WC gives lead hafnium titanium oxide (Pb2HfTiO6) (space group #99) a hole mass (harmonic mean over directions) of 0.522 m_e.